Calculated properties

Task: estimate the DD-PBE0 on HSE06 geometries result for Zr at an interstitial site (Zr<sub>i</sub>) in diamond cubic Si (charge +2, spin 1, about C3v symmetry, nucleus: Si with 4 Si at 2.32 to 2.46 Å and 1 Zr at 2.57 Å, 2.57 Å from the atom with the most spin) (remark: the isotropic part lacks core polarization).
Answer: ²⁹Si Fermi contact term 4.73 MHz and anisotropic part b of the silicon-29 hyperfine interaction (where A∥ = a + 2b) 1.07 MHz